Relaxed structures from a DFT study of SiMe3(NMe2) adsorbed on graphite(0001)

They can include metastable forms and reference structures, such as a clean host or a free molecule. Learned potentials proposed many of the starting structures, and made any amorphous part.

A slab (C155H15NSi), relaxed in r2SCAN+rVV10 with the first 100 atoms held:
172
Lattice="12.2736 0 0 -6.1368 10.6293 0 0 0 28" pbc="T T F"
C 0 0 5
C 2.455 0 5
C 4.909 0 5
C 7.364 0 5
C 9.819 0 5
C 0 1.417 5
C 2.455 1.417 5
C 4.909 1.417 5
C 7.364 1.417 5
C 9.819 1.417 5
C -1.227 2.126 5
C 1.227 2.126 5
C 3.682 2.126 5
C 6.137 2.126 5
C 8.591 2.126 5
C -1.227 3.543 5
C 1.227 3.543 5
C 3.682 3.543 5
C 6.137 3.543 5
C 8.591 3.543 5
C -2.455 4.252 5
C 0 4.252 5
C 2.455 4.252 5
C 4.909 4.252 5
C 7.364 4.252 5
C -2.455 5.669 5
C 0 5.669 5
C 2.455 5.669 5
C 4.909 5.669 5
C 7.364 5.669 5
C -3.682 6.378 5
C -1.227 6.378 5
C 1.227 6.378 5
C 3.682 6.378 5
C 6.137 6.378 5
C -3.682 7.795 5
C -1.227 7.795 5
C 1.227 7.795 5
C 3.682 7.795 5
C 6.137 7.795 5
C -4.909 8.503 5
C -2.455 8.503 5
C 0 8.503 5
C 2.455 8.503 5
C 4.909 8.503 5
C -4.909 9.921 5
C -2.455 9.921 5
C 0 9.921 5
C 2.455 9.921 5
C 4.909 9.921 5
C 0 0 8.342
C 2.455 0 8.342
C 4.909 0 8.342
C 7.364 0 8.342
C 9.819 0 8.342
C 1.227 0.709 8.342
C 3.682 0.709 8.342
C 6.137 0.709 8.342
C 8.591 0.709 8.342
C 11.046 0.709 8.342
C -1.227 2.126 8.342
C 1.227 2.126 8.342
C 3.682 2.126 8.342
C 6.137 2.126 8.342
C 8.591 2.126 8.342
C 0 2.834 8.342
C 2.455 2.834 8.342
C 4.909 2.834 8.342
C 7.364 2.834 8.342
C 9.819 2.834 8.342
C -2.455 4.252 8.342
C 0 4.252 8.342
C 2.455 4.252 8.342
C 4.909 4.252 8.342
C 7.364 4.252 8.342
C -1.227 4.96 8.342
C 1.227 4.96 8.342
C 3.682 4.96 8.342
C 6.137 4.96 8.342
C 8.591 4.96 8.342
C -3.682 6.378 8.342
C -1.227 6.378 8.342
C 1.227 6.378 8.342
C 3.682 6.378 8.342
C 6.137 6.378 8.342
C -2.455 7.086 8.342
C 0 7.086 8.342
C 2.455 7.086 8.342
C 4.909 7.086 8.342
C 7.364 7.086 8.342
C -4.909 8.503 8.342
C -2.455 8.503 8.342
C 0 8.503 8.342
C 2.455 8.503 8.342
C 4.909 8.503 8.342
C -3.682 9.212 8.342
C -1.227 9.212 8.342
C 1.227 9.212 8.342
C 3.682 9.212 8.342
C 6.137 9.212 8.342
C 0.023 1.337 11.694
C 2.478 1.338 11.704
C 4.932 1.338 11.711
C 7.387 1.338 11.709
C 9.842 1.338 11.698
C 1.25 2.047 11.704
C 3.705 2.047 11.711
C 6.16 2.047 11.711
C 8.615 2.047 11.706
C 11.069 2.047 11.697
C -1.204 3.464 11.706
C 1.25 3.464 11.71
C 3.705 3.464 11.713
C 6.16 3.464 11.71
C 8.614 3.464 11.707
C 0.023 4.173 11.711
C 2.478 4.173 11.713
C 4.933 4.173 11.711
C 7.387 4.173 11.707
C 9.842 4.173 11.708
C -2.432 5.59 11.71
C 0.023 5.59 11.714
C 2.478 5.59 11.713
C 4.933 5.59 11.707
C 7.387 5.59 11.701
C -1.204 6.299 11.713
C 1.25 6.298 11.713
C 3.705 6.299 11.708
C 6.16 6.299 11.698
C 8.614 6.299 11.704
C -3.66 7.716 11.704
C -1.205 7.716 11.712
C 1.25 7.716 11.71
C 3.706 7.716 11.701
C 6.159 7.716 11.695
C -2.432 8.425 11.707
C 0.023 8.424 11.711
C 2.478 8.424 11.703
C 4.933 8.425 11.694
C 7.386 8.425 11.697
C -4.887 9.842 11.694
C -2.432 9.842 11.703
C 0.023 9.842 11.71
C 2.478 9.841 11.701
C 4.933 9.841 11.691
C 3.706 10.55 11.695
C -3.66 10.55 11.697
C -1.204 10.55 11.709
C 1.25 10.55 11.707
C 6.16 10.55 11.691
H 7.227 6.845 14.201
H 11.022 0.675 14.282
H 3.695 9.275 14.295
H -3.585 9.687 14.29
H 0.414 0.764 14.859
H 4.414 7.8 14.945
C 11.714 0.309 15.048
N 5.666 9.489 14.984
C 4.35 8.881 15.081
C 7.08 6.926 15.279
C -3.702 9.595 15.372
H 6.186 6.356 15.541
H 7.928 6.439 15.768
Si 6.986 8.713 15.816
H -2.845 9.031 15.751
H -3.646 10.597 15.803
H 11.343 0.677 16.02
H 3.854 9.079 16.046
C 6.748 8.776 17.676
H 5.832 8.26 17.977
H -5.595 9.806 18.033
H -4.695 8.301 18.204

A slab (C155H15NSi), relaxed in r2SCAN+rVV10 with the first 100 atoms held:
172
Lattice="12.2736 0 0 -6.1368 10.6293 0 0 0 28" pbc="T T F"
C 0 0 5
C 2.455 0 5
C 4.909 0 5
C 7.364 0 5
C 9.819 0 5
C 0 1.417 5
C 2.455 1.417 5
C 4.909 1.417 5
C 7.364 1.417 5
C 9.819 1.417 5
C -1.227 2.126 5
C 1.227 2.126 5
C 3.682 2.126 5
C 6.137 2.126 5
C 8.591 2.126 5
C -1.227 3.543 5
C 1.227 3.543 5
C 3.682 3.543 5
C 6.137 3.543 5
C 8.591 3.543 5
C -2.455 4.252 5
C 0 4.252 5
C 2.455 4.252 5
C 4.909 4.252 5
C 7.364 4.252 5
C -2.455 5.669 5
C 0 5.669 5
C 2.455 5.669 5
C 4.909 5.669 5
C 7.364 5.669 5
C -3.682 6.378 5
C -1.227 6.378 5
C 1.227 6.378 5
C 3.682 6.378 5
C 6.137 6.378 5
C -3.682 7.795 5
C -1.227 7.795 5
C 1.227 7.795 5
C 3.682 7.795 5
C 6.137 7.795 5
C -4.909 8.503 5
C -2.455 8.503 5
C 0 8.503 5
C 2.455 8.503 5
C 4.909 8.503 5
C -4.909 9.921 5
C -2.455 9.921 5
C 0 9.921 5
C 2.455 9.921 5
C 4.909 9.921 5
C 0 0 8.342
C 2.455 0 8.342
C 4.909 0 8.342
C 7.364 0 8.342
C 9.819 0 8.342
C 1.227 0.709 8.342
C 3.682 0.709 8.342
C 6.137 0.709 8.342
C 8.591 0.709 8.342
C 11.046 0.709 8.342
C -1.227 2.126 8.342
C 1.227 2.126 8.342
C 3.682 2.126 8.342
C 6.137 2.126 8.342
C 8.591 2.126 8.342
C 0 2.834 8.342
C 2.455 2.834 8.342
C 4.909 2.834 8.342
C 7.364 2.834 8.342
C 9.819 2.834 8.342
C -2.455 4.252 8.342
C 0 4.252 8.342
C 2.455 4.252 8.342
C 4.909 4.252 8.342
C 7.364 4.252 8.342
C -1.227 4.96 8.342
C 1.227 4.96 8.342
C 3.682 4.96 8.342
C 6.137 4.96 8.342
C 8.591 4.96 8.342
C -3.682 6.378 8.342
C -1.227 6.378 8.342
C 1.227 6.378 8.342
C 3.682 6.378 8.342
C 6.137 6.378 8.342
C -2.455 7.086 8.342
C 0 7.086 8.342
C 2.455 7.086 8.342
C 4.909 7.086 8.342
C 7.364 7.086 8.342
C -4.909 8.503 8.342
C -2.455 8.503 8.342
C 0 8.503 8.342
C 2.455 8.503 8.342
C 4.909 8.503 8.342
C -3.682 9.212 8.342
C -1.227 9.212 8.342
C 1.227 9.212 8.342
C 3.682 9.212 8.342
C 6.137 9.212 8.342
C 1.245 0.692 11.705
C 3.7 0.691 11.713
C 6.155 0.691 11.705
C 8.61 0.691 11.7
C 11.064 0.691 11.695
C 0.017 1.4 11.7
C 2.473 1.4 11.712
C 4.927 1.4 11.713
C 7.383 1.4 11.704
C 9.837 1.4 11.697
C 0.018 2.817 11.708
C 2.473 2.817 11.716
C 4.927 2.817 11.716
C 7.382 2.817 11.706
C 9.837 2.817 11.698
C -1.209 3.526 11.707
C 1.245 3.526 11.715
C 3.7 3.526 11.718
C 6.155 3.526 11.714
C 8.61 3.526 11.702
C -1.21 4.943 11.714
C 1.245 4.943 11.718
C 3.7 4.943 11.718
C 6.155 4.943 11.715
C 8.609 4.943 11.711
C -2.437 5.652 11.714
C 0.018 5.652 11.717
C 2.473 5.652 11.718
C 4.927 5.652 11.716
C 7.382 5.652 11.714
C -2.437 7.069 11.716
C 0.018 7.069 11.716
C 2.473 7.069 11.713
C 4.927 7.069 11.71
C 7.382 7.069 11.713
C -3.664 7.778 11.714
C -1.209 7.778 11.715
C 1.245 7.778 11.711
C 3.7 7.779 11.706
C 6.154 7.778 11.709
C -3.664 9.195 11.712
C -1.209 9.195 11.711
C 1.246 9.195 11.702
C 3.7 9.195 11.699
C 6.154 9.195 11.704
C -4.892 9.904 11.706
C -2.437 9.903 11.713
C 0.018 9.903 11.704
C 2.473 9.903 11.7
C 4.927 9.904 11.697
H 8.911 2.502 14.245
H 1.074 10.413 14.2
H 12.247 0.015 14.303
H 4.941 8.608 14.318
H -0.783 1.51 14.858
H 3.291 8.505 14.934
N 4.138 10.428 14.984
C 11.576 0.44 15.059
C 4.259 8.985 15.089
C 8.905 2.372 15.329
C 1.212 10.367 15.282
H 1.161 9.318 15.584
H 6.5 0.249 15.746
H 7.993 2.837 15.713
H 9.75 2.929 15.74
Si 8.939 0.565 15.802
H 12.069 0.311 16.037
H 4.656 8.653 16.063
C 9.108 0.428 17.666
H 10.034 0.891 18.019
H 2.979 10.014 17.991
H 8.279 0.924 18.178

A slab (C155H15NSi), relaxed in r2SCAN+rVV10 with the first 100 atoms held:
172
Lattice="12.2736 0 0 -6.1368 10.6293 0 0 0 28" pbc="T T F"
C 0 0 5
C 2.455 0 5
C 4.909 0 5
C 7.364 0 5
C 9.819 0 5
C 0 1.417 5
C 2.455 1.417 5
C 4.909 1.417 5
C 7.364 1.417 5
C 9.819 1.417 5
C -1.227 2.126 5
C 1.227 2.126 5
C 3.682 2.126 5
C 6.137 2.126 5
C 8.591 2.126 5
C -1.227 3.543 5
C 1.227 3.543 5
C 3.682 3.543 5
C 6.137 3.543 5
C 8.591 3.543 5
C -2.455 4.252 5
C 0 4.252 5
C 2.455 4.252 5
C 4.909 4.252 5
C 7.364 4.252 5
C -2.455 5.669 5
C 0 5.669 5
C 2.455 5.669 5
C 4.909 5.669 5
C 7.364 5.669 5
C -3.682 6.378 5
C -1.227 6.378 5
C 1.227 6.378 5
C 3.682 6.378 5
C 6.137 6.378 5
C -3.682 7.795 5
C -1.227 7.795 5
C 1.227 7.795 5
C 3.682 7.795 5
C 6.137 7.795 5
C -4.909 8.503 5
C -2.455 8.503 5
C 0 8.503 5
C 2.455 8.503 5
C 4.909 8.503 5
C -4.909 9.921 5
C -2.455 9.921 5
C 0 9.921 5
C 2.455 9.921 5
C 4.909 9.921 5
C 0 0 8.342
C 2.455 0 8.342
C 4.909 0 8.342
C 7.364 0 8.342
C 9.819 0 8.342
C 1.227 0.709 8.342
C 3.682 0.709 8.342
C 6.137 0.709 8.342
C 8.591 0.709 8.342
C 11.046 0.709 8.342
C -1.227 2.126 8.342
C 1.227 2.126 8.342
C 3.682 2.126 8.342
C 6.137 2.126 8.342
C 8.591 2.126 8.342
C 0 2.834 8.342
C 2.455 2.834 8.342
C 4.909 2.834 8.342
C 7.364 2.834 8.342
C 9.819 2.834 8.342
C -2.455 4.252 8.342
C 0 4.252 8.342
C 2.455 4.252 8.342
C 4.909 4.252 8.342
C 7.364 4.252 8.342
C -1.227 4.96 8.342
C 1.227 4.96 8.342
C 3.682 4.96 8.342
C 6.137 4.96 8.342
C 8.591 4.96 8.342
C -3.682 6.378 8.342
C -1.227 6.378 8.342
C 1.227 6.378 8.342
C 3.682 6.378 8.342
C 6.137 6.378 8.342
C -2.455 7.086 8.342
C 0 7.086 8.342
C 2.455 7.086 8.342
C 4.909 7.086 8.342
C 7.364 7.086 8.342
C -4.909 8.503 8.342
C -2.455 8.503 8.342
C 0 8.503 8.342
C 2.455 8.503 8.342
C 4.909 8.503 8.342
C -3.682 9.212 8.342
C -1.227 9.212 8.342
C 1.227 9.212 8.342
C 3.682 9.212 8.342
C 6.137 9.212 8.342
C 0.071 1.385 11.715
C 2.527 1.385 11.705
C 4.98 1.385 11.685
C 7.435 1.385 11.691
C 9.89 1.385 11.71
C -1.156 2.093 11.714
C 1.299 2.094 11.709
C 3.753 2.094 11.693
C 6.207 2.094 11.686
C 8.662 2.093 11.702
C -1.156 3.51 11.714
C 1.299 3.511 11.703
C 3.753 3.511 11.689
C 6.207 3.511 11.693
C 8.662 3.51 11.709
C -2.384 4.219 11.715
C 0.071 4.219 11.71
C 2.527 4.219 11.692
C 4.98 4.219 11.688
C 7.434 4.219 11.705
C -2.384 5.636 11.716
C 0.071 5.636 11.71
C 2.526 5.637 11.695
C 4.981 5.636 11.691
C 7.435 5.636 11.71
C -3.611 6.345 11.716
C -1.156 6.345 11.714
C 1.299 6.345 11.705
C 3.753 6.345 11.694
C 6.208 6.345 11.703
C -3.611 7.762 11.714
C -1.156 7.762 11.71
C 1.298 7.762 11.706
C 3.753 7.762 11.704
C 6.208 7.762 11.71
C -4.838 8.471 11.714
C -2.384 8.471 11.709
C 0.071 8.471 11.706
C 2.526 8.471 11.706
C 4.981 8.471 11.71
C -4.838 9.888 11.714
C -2.383 9.888 11.701
C 0.071 9.888 11.697
C 2.526 9.888 11.706
C 4.981 9.888 11.713
C -6.066 10.597 11.715
C -3.611 10.597 11.708
C -1.156 10.597 11.689
C 1.298 10.597 11.698
C 3.753 10.597 11.71
H 4.34 0.543 14.243
H 7.215 2.388 14.216
H 2.603 4.189 14.416
H 4.571 5.483 14.409
H 2.61 2.522 14.998
H 6.109 4.806 14.951
N 4.473 3.492 15.064
C 3.025 3.517 15.173
C 5.036 4.827 15.155
C 4.531 0.575 15.317
C 7.121 2.264 15.295
H 7.637 1.34 15.57
H -0.955 10.362 15.565
H 3.581 0.411 15.831
Si 5.332 2.184 15.83
H 7.655 3.086 15.777
H 4.883 5.298 16.141
H 2.669 3.87 16.155
C 5.268 2.305 17.702
H 4.239 2.273 18.069
H 5.718 3.235 18.059
H 5.808 1.479 18.171

A slab (C155H15NSi), relaxed in r2SCAN+rVV10 with the first 100 atoms held:
172
Lattice="12.2736 0 0 -6.1368 10.6293 0 0 0 28" pbc="T T F"
C 0 0 5
C 2.455 0 5
C 4.909 0 5
C 7.364 0 5
C 9.819 0 5
C 0 1.417 5
C 2.455 1.417 5
C 4.909 1.417 5
C 7.364 1.417 5
C 9.819 1.417 5
C -1.227 2.126 5
C 1.227 2.126 5
C 3.682 2.126 5
C 6.137 2.126 5
C 8.591 2.126 5
C -1.227 3.543 5
C 1.227 3.543 5
C 3.682 3.543 5
C 6.137 3.543 5
C 8.591 3.543 5
C -2.455 4.252 5
C 0 4.252 5
C 2.455 4.252 5
C 4.909 4.252 5
C 7.364 4.252 5
C -2.455 5.669 5
C 0 5.669 5
C 2.455 5.669 5
C 4.909 5.669 5
C 7.364 5.669 5
C -3.682 6.378 5
C -1.227 6.378 5
C 1.227 6.378 5
C 3.682 6.378 5
C 6.137 6.378 5
C -3.682 7.795 5
C -1.227 7.795 5
C 1.227 7.795 5
C 3.682 7.795 5
C 6.137 7.795 5
C -4.909 8.503 5
C -2.455 8.503 5
C 0 8.503 5
C 2.455 8.503 5
C 4.909 8.503 5
C -4.909 9.921 5
C -2.455 9.921 5
C 0 9.921 5
C 2.455 9.921 5
C 4.909 9.921 5
C 0 0 8.342
C 2.455 0 8.342
C 4.909 0 8.342
C 7.364 0 8.342
C 9.819 0 8.342
C 1.227 0.709 8.342
C 3.682 0.709 8.342
C 6.137 0.709 8.342
C 8.591 0.709 8.342
C 11.046 0.709 8.342
C -1.227 2.126 8.342
C 1.227 2.126 8.342
C 3.682 2.126 8.342
C 6.137 2.126 8.342
C 8.591 2.126 8.342
C 0 2.834 8.342
C 2.455 2.834 8.342
C 4.909 2.834 8.342
C 7.364 2.834 8.342
C 9.819 2.834 8.342
C -2.455 4.252 8.342
C 0 4.252 8.342
C 2.455 4.252 8.342
C 4.909 4.252 8.342
C 7.364 4.252 8.342
C -1.227 4.96 8.342
C 1.227 4.96 8.342
C 3.682 4.96 8.342
C 6.137 4.96 8.342
C 8.591 4.96 8.342
C -3.682 6.378 8.342
C -1.227 6.378 8.342
C 1.227 6.378 8.342
C 3.682 6.378 8.342
C 6.137 6.378 8.342
C -2.455 7.086 8.342
C 0 7.086 8.342
C 2.455 7.086 8.342
C 4.909 7.086 8.342
C 7.364 7.086 8.342
C -4.909 8.503 8.342
C -2.455 8.503 8.342
C 0 8.503 8.342
C 2.455 8.503 8.342
C 4.909 8.503 8.342
C -3.682 9.212 8.342
C -1.227 9.212 8.342
C 1.227 9.212 8.342
C 3.682 9.212 8.342
C 6.137 9.212 8.342
C 2.421 0.002 11.705
C 4.876 0.002 11.71
C 7.331 0.002 11.701
C 9.786 0.002 11.697
C 12.239 0.003 11.695
C -0.034 1.419 11.694
C 2.421 1.419 11.705
C 4.876 1.419 11.711
C 7.331 1.419 11.702
C 9.786 1.419 11.697
C 1.193 2.127 11.7
C 3.649 2.128 11.711
C 6.104 2.128 11.709
C 8.559 2.128 11.7
C 11.013 2.127 11.694
C -1.26 3.545 11.694
C 1.194 3.545 11.707
C 3.649 3.545 11.713
C 6.104 3.545 11.712
C 8.558 3.545 11.701
C -0.033 4.253 11.704
C 2.421 4.254 11.713
C 4.876 4.254 11.714
C 7.331 4.254 11.709
C 9.786 4.254 11.697
C -2.488 5.671 11.706
C -0.033 5.671 11.71
C 2.421 5.671 11.714
C 4.876 5.671 11.714
C 7.331 5.671 11.71
C -1.261 6.38 11.71
C 1.194 6.38 11.713
C 3.649 6.38 11.713
C 6.103 6.38 11.711
C 8.558 6.38 11.709
C -3.716 7.797 11.71
C -1.261 7.797 11.713
C 1.194 7.797 11.712
C 3.649 7.797 11.708
C 6.103 7.797 11.705
C -2.488 8.505 11.711
C -0.033 8.505 11.712
C 2.421 8.506 11.708
C 4.876 8.506 11.701
C 7.33 8.505 11.706
C -4.944 9.923 11.702
C -2.488 9.923 11.71
C -0.033 9.923 11.708
C 2.422 9.923 11.699
C 4.876 9.923 11.695
H 8.366 0.48 14.216
H 10.049 3.236 14.22
H 1.1 0.68 14.312
H 6.01 9.305 14.318
H 0.394 2.186 14.903
H 4.345 9.253 14.901
N 11.394 0.516 14.988
C 0.443 1.11 15.078
C 5.326 9.697 15.079
C 8.474 0.513 15.301
C 10.078 3.122 15.305
H 7.633 1.084 15.702
H 9.192 3.617 15.714
H -1.324 3.663 15.678
H 2.245 10.122 15.68
Si 10.081 1.322 15.803
H 0.929 0.94 16.053
H 5.693 9.341 16.057
C 10.258 1.213 17.668
H 10.258 0.175 18.009
H 11.189 1.673 18.008
H 9.436 1.724 18.176
